| Formula | Case | Theory | Remark | E_def,surf [eV] | E(adsorbate in adsorbed geometry) − E(relaxed free adsorbate) [eV] | ΔE_int of the deformed adsorbate and slab [eV] | Nonlocal dispersion component of E_ads [eV] |
|---|---|---|---|---|---|---|---|
| HexSH adsorbed on amorphous SiO2 with 4.1 Si-CH3 per nm² | molecular adsorption, coverage 0.69 nm⁻² | r2SCAN+rVV10 | one small patch, and a learned potential made the glass | 0.03 | 0.03 | -0.68 | -0.53 |